First-principles data

formula & space group & theory & result & lab value \\
\hline
Ir1 O4 Sr2 & Cmce, orthorhombic & DFT (r2SCAN) & mass density 7.37 g/cm^3; atomization energy per atom 5.35 eV/atom & - \\
As5 Ga1 Si2 Zn2 & C2, monoclinic & DFT (r2SCAN) & mass density 4.82 g/cm^3; formation energy with respect to competing phases 13 meV atom⁻¹; atomization energy per atom 3.25 eV/atom & - \\
Cu2 Te1 & C2/m, monoclinic & DFT (r2SCAN) & calculated energy band gap 0.0 eV & Cu2 Te1 (phase not stated): optical gap 1.04 eV (approximate, optical) \\
Ag3 F12 K5 & C2/m, monoclinic & DFT (r2SCAN) & magnetization M 0.0 μB per atom & - \\